Simulation summary

Crystal  System  Functional  Remark  Result
amorphous indium gallium zinc oxide with an atomic ratio of In:Ga:Zn = 1:4:1  O atom (bonded to 1 In and 2 Ga; to 1 In, 2 Ga and 1 Zn without the defect; 2.90 Å from the defect) at an O vacancy holding two H (charge 0; as two H on metals; the missing O was bonded to 2 Ga and 1 Zn; nearest metals Ga at 1.8 Å, Ga at 2.4 Å, Zn at 2.6 Å, Ga at 3.0 Å and Ga at 3.6 Å)  r2SCAN meta-GGA  such values missed their lab check; a learned potential made the glass; includes a lasting rearrangement of the glass  C_Q (e²qQ/h) of ¹⁷O -4.36 MHz; electric field gradient asymmetry parameter 0.84
cleavage of the Si–N bond of SiF2-NH in cyclic SiF2NH(SiH2NH)3, a cluster model for silicon nitride, by aqueous OH⁻  with 3 extra explicit water molecules and 1 M etchant, via an associative route other than the lowest route identified  ωB97M-V/C-PCM//B3LYP-D4  this method missed its lab check; ωB97M-V's Si-N barriers are far below those from measured etch rates  largest free energy barrier at 25 °C measured from the reactants or any preceding minimum 64.8 kJ mol⁻¹
MgZnO2 (Pmc21) with Hf on 6.25% of the Mg sites (1.3×10²¹ cm⁻³)  ordered alloy, periodic array of neutral dopants, at the undoped r2SCAN lattice, no spin-orbit coupling  HSE06 on r2SCAN geometries  this method missed its lab check  electron optical effective mass along a from the rigid bands of the pristine host at equal carrier density 0.567 m₀; conductivity effective mass along b for the undoped host with rigid bands filled to the same electron concentration 0.584 m₀; Drude effective mass in the c direction of the dopant-free host with the same number of electrons in rigid bands 0.574 m₀
perovskite BaZrO3  (111) film at +2% biaxial strain, space group R-3c, pseudocubic axes a ≤ b ≤ c  DFT (PBEsol)  the same calculation in r2SCAN+rVV10 missed its lab check; r2SCAN+rVV10 missed a lab check of how strain shifts anatase's soft mode  relative contribution of the soft mode to the lattice dielectric constant along a 0.44; fraction of the b-axis ionic permittivity due to the soft mode 0.44
wurtzite GaN with Sr on 8.33% of the cation sites and Si on 8.33% of the cation sites  stress-free, one quasi-random Ga40Sr4Si4N48 cell, lowest unconstrained path found for polarization reversal in 48 formula units  HSE06 on r2SCAN+rVV10 geometries  -  calculated E_g (at the transition state) 2.54 eV
reaction cyclo[CH2CHCHCHCHCH]* → C6H6* + H* on Si/Ti-terminated Ti5Si3(0001)  -  harmonic transition-state theory on rev-vdW-DF2  this method missed its lab check on barriers; the program warned about an electronic state  200 °C forward rate constant, log10(k/s⁻¹) 8.3; 300 °C forward rate constant, log10(k/s⁻¹) 9.2; 400 °C forward rate constant, log10(k/s⁻¹) 9.9; log10 of the reverse reaction rate per site in s⁻¹ at unit coverages and 300 °C -3.1
a 4-atom Nb cluster on bare RuAl(110)  lowest form found, unreacted with the surface  DFT (PBEsol)  the same calculation in r2SCAN+rVV10 missed its lab check; the program warned about an electronic state  binding energy per atom relative to free atoms (positive = bound) 7.19 eV
YAG garnet  Li_Al center, at the 24d position, 4 × O at ⟨d⟩ = 1.77 Å, dopant-favourable limit of the growth conditions (Δμ_Li = -2.83 eV, Δμ_Al = -6.85 eV, zero = pure element)  r2SCAN with HSE06 band edges + a polaron self-interaction correction  not checked against measurements  E_f(q = -1, E_F = E_VBM) 4.85 eV